Nb3Mo (No. 225) by r²SCAN → density ρ 9.00 g/cm^3, energy above the lowest-energy combination of other phases 21 meV/atom, cohesive energy Ec 6.29 eV/atom, DOS(EF) 1.08 per eV per atom
TaW2Ge (No. 86) by r²SCAN → density ρ 16.08 g/cm^3, energy above the lowest-energy combination of other phases 179 meV/atom, cohesive energy Ec 6.93 eV/atom, DOS(EF) 0.52 per eV per atom
SrP2Se7 (No. 4), no spin by r²SCAN → computed band gap Eg 1.1 eV
La2Zn2BN3 (No. 71) by r²SCAN → volume 16 Å^3/atom
cubic Ti2C(100) slab by r²SCAN → surface energy γ 2.1 J/m^2
Mn3B4 (Immm), (150) surface by r²SCAN → surface energy γ 2.5 J/m^2
VMoC (No. 33) by r²SCAN → enthalpy of formation -0.4 eV/atom
Mn2Co4SiAs(110) slab (No. 141) by r²SCAN → surface energy γ 2.0 J/m^2